First-principles data

Within HSE06@PBE, ordered In$_{0.5}$Ga$_{0.5}$P$_{0.75}$As$_{0.25}$ (Pm, #6) ((001) plane strained biaxially by +1.5%, remaining dimensions unchanged) is found to have a theoretical E$_{g}$^dir of 0.799 eV. Sc$_{2}$TiInO$_{6}$ (R3, #146) (under 4 GPa pressure) was studied in DFT (r2SCAN), where its net magnetization equals 0.10 μB/atom. Ir$_{2}$AgCu$_{3}$Al$_{2}$ (R3m, #160) (under biaxial strain of -2% in the (0001) plane) was studied in mBEEF, where its density of states N(E) averaged over approximately E$_{F}$ ± 0.2 eV equals 0.426 states/eV per atom. Within DFT (PBEsol), TlLi$_{2}$BiCl$_{6}$ (R-3, #148) (under 0.5 GPa pressure) is found to have a hole effective mass (harmonic mean over directions) of 0.730 m₀. Within DFT (r2SCAN), V4C2GaSn (P-6m2) is found to have a bulk modulus K of 177 GPa. CrTa$_{4}$NbSi$_{6}$ (P2/m, #10) was studied in DFT (PBEsol), where its lowest ω$_{opt}$(Γ) (< 0 if imaginary) equals -102.7 1/cm. Within PET-OMat-S (machine-learned potential), Ni2AgSn (F-43m) is found to have an elastic stiffness c11 of 115.7 GPa, an elastic stiffness c12 of 136.1 GPa and an elastic stiffness c44 of 48.74 GPa. Within MS-PBEl, NaAgI6 (P-1) (+1.5% biaxial strain in the (001) plane, other dimensions held) is found to have an electron band mass of 1.17 m₀. Within DFT (PBEsol), Mn$_{2}$Ni$_{3}$ (R-3m, #166) (under biaxial strain of -1.2% in the (10-10) plane) is found to have a c of 29.68 Å, a density of 9.330 g/cm^3, an average nearest-neighbour interatomic distance of 2.392 Å, a minimum distance from Mn to its nearest neighbors of 2.364 Å, a distance from Mn to its farthest first-shell neighbor of 2.451 Å and an out-of-plane strain ε$_{⊥}$ for the (10-10) orientation of 0.993 %. Within hybrid DFT (HSE06), tetragonal CaTiO$_{3}$ (uniaxial [110] strain of -1.5%) (remark: doubtful) is found to have an electron band mass of 0.79 m₀. SrAl$_{2}$SnO$_{6}$ (P-3m1, #164) was studied in DFT (LDA), where its atomic volume equals 11.9 Å³/atom. Within OFR2, HfPd$_{4}$Zn (F-43m, #216) is found to have a density of states N(E) averaged over approximately E$_{F}$ ± 0.2 eV of 0.569 states/eV per atom. Zr$_{3}$S$_{2}$Se$_{4}$ (P3m1, #156) was studied in r2SCAN+D3(BJ), where its hole effective mass (harmonic mean over directions) equals 0.294 m₀. AuSnSb (P3m1, #156) was studied in DFT (LDA) (remark: doubtful: it includes the strain energy of another functional's geometry), where its total-energy difference E − E_P-43m equals -57.65 meV per atom. Ag3Hg2In3Se8 (P-4) was studied in PBE0, where its theoretical bandgap equals 1.15 eV. Within rSCAN, HgGa$_{2}$Te$_{2}$Se$_{2}$ (P1, #1) is found to have a hole effective mass (harmonic mean over directions) of 0.261 m₀.